DFT results

Al-terminated Al₃Ti(110) with one Al atom in the surface plane replaced by Pd by rev-vdW-DF2 → Pd height above the topmost atoms of the clean surface -0.08 Å, off-site displacement of Pd 0.08 Å, r(Pd–nearest Al) 2.55 Å, r(Pd–nearest Ti) 2.83 Å, Bader effective charge of Pd -1.62 e, greatest distance moved by a host atom 0.08 Å